AM05 gives Li$_{5}$Al$_{2}$ [C2/c] (remark: doubtful: it includes the strain energy of another functional's geometry) a formation energy of -0.07 eV/atom.
DFT-PBEsol predicts that K2PbBr4 [C2/m] has a formation energy of -1.50 eV/atom.
mBEEF predicts that RhPt5 [Cmmm] (remark: doubtful: it includes the strain energy of another functional's geometry) has a formation energy of 0.00 eV/atom.
WC gives Sn$_{4}$Pb [P$\bar{3}$m1] a formation energy of 0.01 eV/atom.